Computed values

NiCu$_2$Zn [P4/mmm, #123] was studied in DFT-r2SCAN, where its rms displacement of Ni along c at 298 K equals 0.074 Å, its rms displacement of Ni perpendicular to c at 298 K equals 0.075 Å, its rms displacement of Cu along c at 298 K equals 0.076 Å, its rms displacement of Cu perpendicular to c at 298 K equals 0.076 Å, its rms displacement of Zn along c at 298 K equals 0.074 Å and its rms displacement of Zn perpendicular to c at 298 K equals 0.076 Å. Within r²SCAN+U, Co$_3$O$_2$F$_4$ [P2$_1$/c, #14] is found to have an rms displacement u$_{rms}$ of F along [100] at T = 298 K of 0.095 Å, a root mean square displacement (RMSD) of F along the crystallographic b axis at 298 K of 0.098 Å and an rms displacement of F along c at 298 K of 0.086 Å. Within r²SCAN+rVV10, Ba2ScAlSe5 [#36] is found to have an rms displacement u$_{rms}$ of Ba along [100] at T = 298 K of 0.092 Å, a root mean square displacement (RMSD) of Ba along the crystallographic b axis at 298 K of 0.117 Å, an rms displacement of Ba along c at 298 K of 0.115 Å, an rms displacement u$_{rms}$ of Sc along [100] at T = 298 K of 0.094 Å, a root mean square displacement (RMSD) of Sc along the crystallographic b axis at 298 K of 0.103 Å and an rms displacement of Sc along c at 298 K of 0.103 Å. Within r²SCAN+rVV10, YMgScSe4 [Imma] is found to have an rms displacement u$_{rms}$ of Y along [100] at T = 298 K of 0.111 Å, a root mean square displacement (RMSD) of Y along the crystallographic b axis at 298 K of 0.099 Å, an rms displacement of Y along c at 298 K of 0.107 Å, an rms displacement u$_{rms}$ of Mg along [100] at T = 298 K of 0.108 Å, a root mean square displacement (RMSD) of Mg along the crystallographic b axis at 298 K of 0.112 Å and an rms displacement of Mg along c at 298 K of 0.109 Å. Within r²SCAN+U, 4H-BaSrMn$_2$O$_6$ is found to have an rms displacement of O along c at 298 K of 0.082 Å and an rms displacement of O perpendicular to c at 298 K of 0.082 Å. LiCaVO4 [Cmcm] was studied in DFT-r2SCAN, where its rms displacement u$_{rms}$ of V along [100] at T = 298 K equals 0.072 Å, its root mean square displacement (RMSD) of V along the crystallographic b axis at 298 K equals 0.074 Å, its rms displacement of V along c at 298 K equals 0.083 Å, its rms displacement u$_{rms}$ of O along [100] at T = 298 K equals 0.102 Å, its root mean square displacement (RMSD) of O along the crystallographic b axis at 298 K equals 0.099 Å and its rms displacement of O along c at 298 K equals 0.099 Å. Within DFT-r2SCAN, Sr2In2O5 [C2/m] is found to have an rms displacement u$_{rms}$ of Sr along [100] at T = 298 K of 0.079 Å, a root mean square displacement (RMSD) of Sr along the crystallographic b axis at 298 K of 0.079 Å, an rms displacement of Sr along c at 298 K of 0.087 Å, an rms displacement u$_{rms}$ of In along [100] at T = 298 K of 0.070 Å, a root mean square displacement (RMSD) of In along the crystallographic b axis at 298 K of 0.064 Å and an rms displacement of In along c at 298 K of 0.071 Å. Within DFT-r2SCAN, Ca3Ta2O8 [Cmce] is found to have an rms displacement u$_{rms}$ of O along [100] at T = 298 K of 0.096 Å, a root mean square displacement (RMSD) of O along the crystallographic b axis at 298 K of 0.098 Å and an rms displacement of O along c at 298 K of 0.098 Å. Within DFT-r2SCAN, Sc$_2$Zr$_3$Fe$_2$ [C2/m, #12] is found to have an rms displacement u$_{rms}$ of Fe along [100] at T = 298 K of 0.102 Å, a root mean square displacement (RMSD) of Fe along the crystallographic b axis at 298 K of 0.086 Å and an rms displacement of Fe along c at 298 K of 0.096 Å. Within r²SCAN+rVV10, YAgTeSe [Cmm2] is found to have an rms displacement u$_{rms}$ of Ag along [100] at T = 298 K of 0.144 Å, a root mean square displacement (RMSD) of Ag along the crystallographic b axis at 298 K of 0.175 Å, an rms displacement of Ag along c at 298 K of 0.185 Å, an rms displacement u$_{rms}$ of Y along [100] at T = 298 K of 0.108 Å, a root mean square displacement (RMSD) of Y along the crystallographic b axis at 298 K of 0.099 Å and an rms displacement of Y along c at 298 K of 0.103 Å. Within r²SCAN+rVV10, Rb$_2$Ge$_2$S$_5$ [C2/c, #15] is found to have an rms displacement u$_{rms}$ of S along [100] at T = 298 K of 0.160 Å, a root mean square displacement (RMSD) of S along the crystallographic b axis at 298 K of 0.159 Å and an rms displacement of S along c at 298 K of 0.160 Å. C$_6$H$_{12}$N$_6$O$_{10}$Zn [P$\bar{1}$, #2] was studied in r²SCAN+rVV10, where its rms displacement u$_{rms}$ of H along [100] at T = 298 K equals 0.209 Å, its root mean square displacement (RMSD) of H along the crystallographic b axis at 298 K equals 0.179 Å and its rms displacement of H along c at 298 K equals 0.199 Å. Within DFT-r2SCAN, CaY4Si3O13 [P63] is found to have an rms displacement of Ca along c at 298 K of 0.064 Å, an rms displacement of Ca perpendicular to c at 298 K of 0.099 Å, an rms displacement of Y along c at 298 K of 0.063 Å, an rms displacement of Y perpendicular to c at 298 K of 0.075 Å, an rms displacement of Si along c at 298 K of 0.066 Å and an rms displacement of Si perpendicular to c at 298 K of 0.064 Å. BaGd$_2$NiO$_5$ [Immm, #71] was studied in r²SCAN+U, where its rms displacement u$_{rms}$ of Ba along [100] at T = 298 K equals 0.117 Å, its root mean square displacement (RMSD) of Ba along the crystallographic b axis at 298 K equals 0.086 Å, its rms displacement of Ba along c at 298 K equals 0.087 Å, its rms displacement u$_{rms}$ of Gd along [100] at T = 298 K equals 0.066 Å, its root mean square displacement (RMSD) of Gd along the crystallographic b axis at 298 K equals 0.063 Å and its rms displacement of Gd along c at 298 K equals 0.059 Å. Within DFT-r2SCAN, ZnGaAlS$_4$ [I$\bar{4}$, #82] is found to have an rms displacement of Zn along c at 298 K of 0.107 Å, an rms displacement of Zn perpendicular to c at 298 K of 0.101 Å, an rms displacement of Ga along c at 298 K of 0.085 Å, an rms displacement of Ga perpendicular to c at 298 K of 0.097 Å, an rms displacement of Al along c at 298 K of 0.091 Å and an rms displacement of Al perpendicular to c at 298 K of 0.088 Å. Sr$_3$AsN [Pnma, #62] was studied in r²SCAN+rVV10, where its rms displacement u$_{rms}$ of Sr along [100] at T = 298 K equals 0.113 Å, its root mean square displacement (RMSD) of Sr along the crystallographic b axis at 298 K equals 0.111 Å, its rms displacement of Sr along c at 298 K equals 0.113 Å, its rms displacement u$_{rms}$ of As along [100] at T = 298 K equals 0.118 Å, its root mean square displacement (RMSD) of As along the crystallographic b axis at 298 K equals 0.110 Å and its rms displacement of As along c at 298 K equals 0.118 Å.